Computed values

Formula & Case & Method & Remark & Result \\
\hline
amorphous oxide with a metal composition of In:Ga:Zn = 2:1:3 & Zn atom (bonded to 4 O at 1.92 to 2.04 Å), defect-free, quenched sample 7 & r2SCAN & such values missed their lab check; a learned potential made the glass & C_Q(⁶⁷Zn) 19.5 MHz; η (EFG) 0.53 \\
amorphous In-Ga-Zn oxide (In:Ga:Zn = 1:3:6) & Zn atom (bonded to 4 O at 1.97 to 2.09 Å), defect-free, quenched sample 8 & r2SCAN & such values missed their lab check; a learned potential made the glass & C_Q(⁶⁷Zn) 17.8 MHz; η (EFG) 0.07 \\
a-GaZnO (Ga:Zn = 1:5) & Zn atom (bonded to 4 O; 3.14 Å from the defect) at interstitial H (charge +1; as a hydroxyl; nearest metals Zn at 2.3 Å, Zn at 2.4 Å, Zn at 2.4 Å, Ga at 2.6 Å and Zn at 3.1 Å) & r2SCAN & such values missed their lab check; a learned potential made the glass; includes a lasting rearrangement of the glass; the sign means little, as η is near 1 & C_Q(⁶⁷Zn) 17.7 MHz; η (EFG) 0.99 \\
a-GaZnO (Ga:Zn = 1:2) & Zn atom (bonded to 5 O; 3.74 Å from the defect) at an O vacancy holding one H (charge -1; as H on metal; the missing O was bonded to 1 Ga and 3 Zn; nearest metals Zn at 1.7 Å, Ga at 1.9 Å, Zn at 1.9 Å, Zn at 2.0 Å and Zn at 3.5 Å) & LAK on r2SCAN geometries & such values missed their lab check; a learned potential made the glass; it may ionize in a larger cell; metals trap two of the electrons, and in HSE06 such forms are almost never as stable as charge +1 & C_Q(⁶⁷Zn) 33.3 MHz \\
amorphous In-Zn oxide (In:Zn = 5:1) & Zn atom (bonded to 4 O at 1.92 to 2.07 Å), defect-free, quenched sample 6 & r2SCAN & such values missed their lab check; a learned potential made the glass & C_Q(⁶⁷Zn) -22.7 MHz; η (EFG) 0.57 \\
a-InZnO (In:Zn = 1:2) & Zn atom (bonded to 4 O; 2.69 Å from the defect) at an O vacancy with two H 4.3 Å away (charge 0; as two H on metals; the missing O was bonded to 4 In; the metals nearest to the vacant site are In at 2.2 Å, In at 2.7 Å, In at 2.7 Å, In at 2.9 Å and Zn at 3.0 Å) & r2SCAN & such values missed their lab check; a learned potential made the glass; includes a lasting rearrangement of the glass & C_Q(⁶⁷Zn) -28.7 MHz; η (EFG) 0.74 \\
amorphous oxide with a metal composition of In:Ga:Zn = 5:1:6 & Zn atom (bonded to 5 O; to 6 O without the defect; 2.67 Å from the defect) at an O vacancy holding one H (charge +1; as H on metal; the missing O was bonded to 2 In and 2 Zn; nearest metals In at 1.8 Å, In at 2.1 Å, Zn at 2.4 Å, Zn at 2.7 Å and Zn at 2.9 Å) & HSE06 on r2SCAN geometries & such values missed their lab check; a learned potential made the glass; includes a lasting rearrangement of the glass & C_Q(⁶⁷Zn) -20.9 MHz \\
a-InZnO (In:Zn = 1:1) & Zn atom (bonded to 5 O; to 4 O without the defect; 2.99 Å from the defect) at an O vacancy (charge +2; the missing O was bonded to 3 In and 1 Zn; nearest metals Zn at 1.8 Å, In at 2.5 Å, In at 2.7 Å, In at 2.7 Å and Zn at 3.0 Å) & LAK on r2SCAN geometries & such values missed their lab check; a learned potential made the glass; includes a lasting rearrangement of the glass & C_Q(⁶⁷Zn) 18.7 MHz \\
a-GaZnO (Ga:Zn = 1:1) & Zn atom (bonded to 4 O at 1.89 to 2.14 Å), defect-free, quenched sample 3 & HSE06 on r2SCAN geometries & such values missed their lab check; a learned potential made the glass & C_Q(⁶⁷Zn) 18.5 MHz \\
amorphous oxide with a metal composition of In:Ga:Zn = 1:4:1 & Zn atom (neighbours O at 1.94, 1.98, 2.01 and 2.10 Å; nearest metal Ga at 2.90 Å; 2.41 Å from the defect) at interstitial H (charge +1; as a hydroxyl; nearest metals Zn at 2.4 Å, In at 2.7 Å, In at 2.8 Å, Zn at 2.9 Å and Ga at 3.2 Å) & HSE06 on r2SCAN geometries & such values missed their lab check; a learned potential made the glass & C_Q(⁶⁷Zn) 33.5 MHz; η (EFG) 0.14 \\
a-InZnO (In:Zn = 1:5) & Zn atom (neighbours O at 1.97, 2.01 and 2.03 Å; H at 1.67 Å; nearest metal Zn at 2.67 Å; 1.67 Å from the defect) at an O vacancy holding one H (charge +1; as H on metal; the missing O was bonded to 4 Zn; nearest metals Zn at 1.9 Å, Zn at 2.0 Å, Zn at 2.2 Å, Zn at 2.3 Å and Zn at 2.7 Å) & r2SCAN & such values missed their lab check; a learned potential made the glass & C_Q(⁶⁷Zn) 11.2 MHz; η (EFG) 0.48 \\
amorphous In-Ga-Zn oxide (In:Ga:Zn = 2:1:1) & Zn atom (bonded to 4 O; 3.37 Å from the defect) at an O vacancy holding one H (charge +1; as H on metal; the missing O was bonded to 3 In and 1 Zn; nearest metals In at 2.0 Å, Zn at 2.0 Å, In at 2.3 Å, In at 2.4 Å and Ga at 3.2 Å) & r2SCAN & such values missed their lab check; a learned potential made the glass & C_Q(⁶⁷Zn) -29.2 MHz; η (EFG) 0.45 \\
InGaZnO$_4$ in the amorphous state & Zn atom (bonded to 4 O; 3.55 Å from the defect) at an O vacancy with one H 4.1 Å away (charge -1; as H on metal; the missing O was bonded to 2 Ga and 1 Zn; the metals nearest to the vacant site are In at 2.0 Å, In at 2.1 Å, In at 2.4 Å, Ga at 2.8 Å and Ga at 3.5 Å) & HSE06 on r2SCAN geometries & such values missed their lab check; a learned potential made the glass; it may ionize in a larger cell; metals trap two of the electrons, and in HSE06 such forms are almost never as stable as charge +1 & C_Q(⁶⁷Zn) 25.2 MHz \\
amorphous In-Ga-Zn oxide (In:Ga:Zn = 3:2:1) & Zn atom (bonded to 4 O at 1.98 to 2.07 Å), defect-free, quenched sample 8 & r2SCAN & such values missed their lab check; a learned potential made the glass & C_Q(⁶⁷Zn) 19.4 MHz; η (EFG) 0.27 \\
a-InZnO (In:Zn = 1:3) & Zn atom (bonded to 4 O; to 5 O without the defect; 2.66 Å from the defect) at an O vacancy with one H 3.4 Å away (charge -1; as H on metal; the missing O was bonded to 3 In and 1 Zn; the metals nearest to the vacant site are In at 1.7 Å, Zn at 2.0 Å, Zn at 2.2 Å, Zn at 2.7 Å and Zn at 3.0 Å) & HSE06 on r2SCAN geometries & such values missed their lab check; a learned potential made the glass; it may ionize in a larger cell; metals trap two of the electrons, and in HSE06 such forms are almost never as stable as charge +1 & C_Q(⁶⁷Zn) 14.8 MHz \\
amorphous oxide with a metal composition of In:Ga:Zn = 3:1:2 & Zn atom (bonded to 4 O; 3.93 Å from the defect) at an O vacancy holding one H (charge -1; as H on metal; the missing O was bonded to 3 In and 1 Ga; nearest metals In at 2.0 Å, Ga at 2.1 Å, In at 2.2 Å, In at 2.2 Å and Zn at 3.3 Å) & r2SCAN & such values missed their lab check; a learned potential made the glass; it may ionize in a larger cell; metals trap two of the electrons, and in HSE06 such forms are almost never as stable as charge +1; the sign means little, as η is near 1 & C_Q(⁶⁷Zn) -11.0 MHz; η (EFG) 0.96 \\
amorphous oxide with a metal composition of In:Ga:Zn = 2:1:2 & Zn atom (bonded to 4 O; 3.77 Å from the defect) at interstitial H (charge +1; as a hydroxyl; nearest metals Zn at 2.4 Å, Zn at 2.5 Å, Zn at 2.5 Å, In at 2.6 Å and In at 3.0 Å) & r2SCAN & such values missed their lab check; a learned potential made the glass; includes a lasting rearrangement of the glass & C_Q(⁶⁷Zn) 20.9 MHz; η (EFG) 0.82 \\
amorphous oxide with a metal composition of In:Ga:Zn = 1:1:4 & Zn atom (bonded to 4 O; 3.41 Å from the defect) at interstitial H (charge +1; as a hydroxyl; nearest metals Zn at 2.4 Å, In at 2.5 Å, Zn at 2.5 Å, In at 2.6 Å and Zn at 2.7 Å) & HSE06 on r2SCAN geometries & such values missed their lab check; a learned potential made the glass; includes a lasting rearrangement of the glass & C_Q(⁶⁷Zn) -9.1 MHz \\
amorphous oxide with a metal composition of In:Ga:Zn = 1:1:2 & Zn atom (bonded to 4 O; 3.63 Å from the defect) at an O vacancy (charge +2; the missing O was bonded to 2 In, 1 Ga and 1 Zn; nearest metals In at 2.3 Å, Zn at 2.5 Å, Ga at 2.8 Å, In at 2.8 Å and Ga at 3.0 Å) & r2SCAN & such values missed their lab check; a learned potential made the glass & C_Q(⁶⁷Zn) -16.7 MHz; η (EFG) 0.52 \\
amorphous oxide with a metal composition of In:Ga:Zn = 5:1:3 & Zn atom (bonded to 5 O; 2.30 Å from the defect) at interstitial H (charge -1; as a hydroxyl; nearest metals Zn at 2.3 Å, In at 2.6 Å, Ga at 2.8 Å, In at 2.9 Å and Zn at 3.0 Å) & LAK on r2SCAN geometries & such values missed their lab check; a learned potential made the glass; it may ionize in a larger cell; metals trap two of the electrons, and in HSE06 such forms are almost never as stable as charge +1 & C_Q(⁶⁷Zn) -11.6 MHz \\
a-GaZnO (Ga:Zn = 5:1) & Zn atom (bonded to 5 O; 3.63 Å from the defect) at an O vacancy holding one H (charge +1; as H on metal; the missing O was bonded to 3 Ga; nearest metals Ga at 1.8 Å, Ga at 2.1 Å, Ga at 2.9 Å, Ga at 3.1 Å and Ga at 3.7 Å) & LAK on r2SCAN geometries & such values missed their lab check; a learned potential made the glass; includes a lasting rearrangement of the glass & C_Q(⁶⁷Zn) 19.9 MHz \\
a-InZnO (In:Zn = 2:1) & Zn atom (bonded to 4 O; 2.37 Å from the defect) at interstitial H (charge -1; as H on metal; nearest metals Zn at 1.6 Å, Zn at 2.4 Å, In at 2.7 Å, In at 3.3 Å and In at 3.4 Å) & HSE06 on r2SCAN geometries & such values missed their lab check; a learned potential made the glass; usually not the lowest form at this charge; the sign means little, as η is near 1 & C_Q(⁶⁷Zn) 38.3 MHz \\
amorphous oxide with a metal composition of In:Ga:Zn = 3:1:1 & Zn atom (bonded to 4 O; 3.57 Å from the defect) at an O vacancy (charge +2; the missing O was bonded to 3 In; nearest metals In at 2.2 Å, In at 2.5 Å, In at 3.1 Å, Ga at 3.5 Å and In at 3.5 Å) & LAK on r2SCAN geometries & such values missed their lab check; a learned potential made the glass & C_Q(⁶⁷Zn) 24.6 MHz \\
amorphous oxide with a metal composition of In:Ga:Zn = 1:2:1 & Zn atom (bonded to 4 O; 2.92 Å from the defect) at an O vacancy holding one H (charge -1; as H on metal; the missing O was bonded to 1 In, 1 Ga and 1 Zn; nearest metals Ga at 1.6 Å, Zn at 1.7 Å, In at 2.5 Å, Zn at 3.2 Å and Ga at 3.2 Å) & HSE06 on r2SCAN geometries & such values missed their lab check; a learned potential made the glass; metals trap two of the electrons, and in HSE06 such forms are almost never as stable as charge +1 & C_Q(⁶⁷Zn) -23.8 MHz \\
amorphous In-Ga-Zn oxide (In:Ga:Zn = 1:3:2) & Zn atom (bonded to 4 O; 3.75 Å from the defect) at an O vacancy holding one H (charge +1; as H on metal; the missing O was bonded to 2 In and 1 Ga; nearest metals In at 1.9 Å, In at 2.1 Å, Ga at 2.8 Å, Zn at 3.3 Å and Ga at 3.4 Å) & HSE06 on r2SCAN geometries & such values missed their lab check; a learned potential made the glass & C_Q(⁶⁷Zn) 29.0 MHz \\
amorphous oxide with a metal composition of In:Ga:Zn = 4:2:3 & Zn atom (bonded to 4 O; 2.92 Å from the defect) at an O vacancy with one H 3.5 Å away (charge -1; as H on metal; the missing O was bonded to 3 In and 1 Zn; the metals nearest to the vacant site are In at 1.9 Å, In at 2.2 Å, In at 2.2 Å, In at 2.4 Å and Zn at 2.9 Å) & LAK on r2SCAN geometries & such values missed their lab check; a learned potential made the glass; it may ionize in a larger cell; metals trap two of the electrons, and in HSE06 such forms are almost never as stable as charge +1 & C_Q(⁶⁷Zn) 18.0 MHz \\